rev-vdW-DF2 predicts that the band of the O-H stretch of OH bonded to Si (one mode per cell) at the reacting site after the step Ge-O-H* + HfCl4 → Ge-O-HfCl3* + HCl (earlier: GeCl4 binds at O-H and loses Cl as HCl, then H2O replaces the grafted group's Cl with OH, releasing HCl (three times)) on SiO₂(101) (α-cristobalite, 4.9 single silanols/nm²) (1.6 nm² supercell) (remark: the product may have lower forms) has a bond length averaged over the stretching bonds of 0.973 Å.